First-principles data

| formula | symmetry | functional | result |
|---|---|---|---|
| Ni2Mo3O11 | P-1 | r²SCANh | calculated minimum vertical gap between the valence and conduction bands 3.29 eV; calculated E_g (with SOC) 3.25 eV; mass density 4.95 g/cm³; formation energy ΔE_cp relative to the most competing phases 41 meV per atom |
| BaAgZnAlTe4 | I-4 | hybrid DFT (HSE06) | calculated minimum vertical gap between the valence and conduction bands 1.58 eV |